Computed values

Calculations on Co$_{4}$CuAg$_{5}$Al$_{4}$ [#2] with PBEsol yield a volume of 14 A^3/atom.
Calculations on Y$_{2}$Pt$_{6}$Si [#12] with PBEsol yield a bulk modulus of 186 GPa.
Calculations on SrCaHgP2 [Cmc21] with SCAN0 yield a calculated max. energy gap near E$_{F}$ of 1.893 eV and a calculated ε(lowest unoccupied) − ε(highest occupied) of 1.893 eV.
With HSEsol, we obtain for S$_\text{Se}^{0}$ in a sheet of Hf$_{3}$S$_{3}$Se$_{2}$Te (36-atom simulation cell) (remark: doubtful) an E$_{vac}$ − E$_{VBM}$ of 6.1 eV.
Calculations on Ag$_\text{Pd}$ (14-fold site) in Sc$_{4}$IrPd$_{3}$ [#123] (1/12 substitution) with r2SCAN+rVV10+SOC (remark: doubtful: it includes the strain energy of another functional's geometry) yield an energy of substitution of 1.4 eV.
With HSE06, we obtain for Hf$_{2}$CrIn [#123] a density of states within about 0.2 eV of the Fermi energy of 0.424 states/eV per atom and a Fermi velocity averaged over the Fermi surface of 4.132 10⁵ m/s.
With PBEsol, we obtain for V$_\text{Zr}^{0}$ (site 2 of 2) in Zr$_{2}$Ta$_{2}$WC$_{5}$ [#8] (30-atom simulation cell) a density of states within about 0.4 eV of the Fermi energy of 0.267 states/eV per atom.
Calculations on the (010) surface of SnGe5 [P21/m] (4.1 Å film, hydrogen-capped) with vdW-DF-cx yield a calculated band gap E$_{g}$ of 1.9 eV.
With r2SCAN, we obtain for CuIn$_{2}$Se$_{3}$Cl(010) [#8] (slab thickness = 4.1 Å) an E$_{vac}$ − E$_{VBM}$ of 5.5 eV.
Calculations on the (010) surface of BaZnInGa2 [Imm2] (11.3 Å film) with LDA yield a workfunction of 3.4 eV.
With LDA, we obtain for NbPtSi [#62] a density of states within about 0.4 eV of the Fermi energy of 0.580 states/eV per atom.
Calculations on a neutral Rh-on-Cu antisite (next to 10 Cu and 2 Rh) in RhCu7 [Fm-3m] (32-atom cell) with LDA yield a density of states within about 0.4 eV of the Fermi energy of 0.499 states/eV per atom.
With HSE06, we obtain for MgIn$_{2}$P$_{2}$(10$\bar{1}$0) [#194] (slab thickness = 6.8 Å) a workfunction of 5.1 eV.
Calculations on Sr$_{3}$CaAu$_{8}$Al$_{4}$ [#44] with LDA (remark: doubtful: it includes the strain energy of another functional's geometry) yield a formation enthalpy of -0.7 eV per atom.
With optB88-vdW, we obtain for Rb$_{2}$Te$_{5}$(110) [#12] (slab thickness = 13.5 Å) (remark: doubtful: it includes the strain energy of another functional's geometry) a surface energy per unit area of 0.2 J/m^2.
With r2SCAN, we obtain for Li$_{2}$NiIn [#216] a volume of 15 A^3/atom.
Calculations on double perovskite Sr$_{2}$YSbO$_{6}$(010) (slab thickness = 5.9 Å) with SG4 yield an E$_{vac}$ − E$_{VBM}$ of 4.7 eV.
With PET-OMAD-S (machine-learned potential), we obtain for Hf$_{3}$TiIn [#63] a volume of 20 A^3/atom.
With r2SCAN+D4, we obtain for a sheet of In2S2Se [R-3m] (1 layer) a directionally averaged hole effective mass (harmonic mean) of 0.527 m0.
Calculations on Mn$_\text{Co}$ (next to 5 Si and 3 V) in VCo$_{2}$Si$_{3}$ [#160] (1/8 substitution) with r2SCAN yield a density of states within about 0.4 eV of the Fermi energy of 0.594 states/eV per atom.
With PBEsol, we obtain for the (11-20) surface of CsNaPH [P3m1] (15.2 Å film) an E$_{vac}$ − E$_{VBM}$ of 2.9 eV.
With MS-B86bl, we obtain for Au$_\text{Sc}^{0}$ in Mg$_{3}$Sc$_{2}$Au$_{2}$Zn [#115] (32-atom simulation cell) a density of states within about 0.4 eV of the Fermi energy of 0.495 states/eV per atom.
Calculations on In substituting for Hg in Ag2HgSnTe4 [I-42m] (1 in 4) with PET-MAD-S 1.6+D3(BJ) (machine-learned potential) yield an energy of substitution of -0.5 eV.
Calculations on CaIr$_{2}$RhAl$_{4}$(10$\bar{1}$0) [#166] (slab thickness = 6.1 Å) with r2SCAN+SOC yield a calculated band gap E$_{g}$ of 0.0 eV.
With HISS, we obtain for GaO(100) [#71] (slab thickness = 9.8 Å) an E$_{vac}$ − E$_{VBM}$ of 5.5 eV.
Calculations on the (110) surface of Sr2AgGa [P4/mmm] (5.4 Å film) with v2-sregTM (remark: doubtful) yield a density of states within about 0.2 eV of the Fermi energy of 0.493 states/eV per atom.
Calculations on In$_{3}$GaAl$_{2}$P$_{3}$Sb$_{2}$As [#146] with PET-OMat-S (machine-learned potential) yield a formation enthalpy of -0.2 eV per atom.
Calculations on La$_{2}$YLuO$_{4}$Te$_{2}$ [#38] with SevenNet-l3i5 (machine-learned potential) yield an aggregate shear-wave velocity V$_{S}$ of 1.547 km s⁻¹ and a θ$_{D}$^el of 189.1 K.
Calculations on Sc$_{2}$Hf$_{2}$Co$_{3}$ [#166] with PBEsol yield a calculated band gap E$_{g}$ of 0.0 eV.
With r2SCAN+D3(BJ), we obtain for a sheet of CrTe$_{2}$I [#12] (2-layer stack) (remark: doubtful) a directionally averaged hole effective mass (harmonic mean) of 1.457 m0.
Calculations on Nb4VRu3 [Cmmm] with PBEsol yield a volume of 15 A^3/atom.
With r2SCAN+SOC, we obtain for Zr$_{4}$VC$_{2}$N$_{3}$ [#44] a density of states within about 0.4 eV of the Fermi energy of 0.394 states/eV per atom.